Computed values

DFT (r2SCAN) gives Ir on the Ti site in Ti3Se4 (P6_3/m, #176) (1 out of 12) a lattice parameter a of 9.880 Å, a c lattice constant of 3.594 Å, a mean dopant-site bond length (CN = 6) of 2.609 Å and a change in average atomic volume of -0.246 %.

DFT (r2SCAN) predicts that LaZnAl (C2/m, #12) has a lattice parameter a of 10.75 Å, a b lattice parameter of 4.663 Å, a c lattice constant of 7.693 Å, a theoretical density of 5.546 g/cm³, a mean NN distance of 2.824 Å and an average distance from Al to its 4 nearest neighbors of 2.735 Å.

DFT (r2SCAN) gives In on the Mo site in scheelite-type BaMoO4 (I4_1/a, #88) (1 out of 4) a lattice parameter a of 5.710 Å, a c lattice constant of 12.69 Å, a mean dopant-site bond length (CN = 4) of 2.057 Å and a change in average atomic volume of 2.808 %.

DFT (r2SCAN) predicts that WN (P6_3mc, #186) has a lattice parameter a of 5.723 Å and a c lattice constant of 5.755 Å.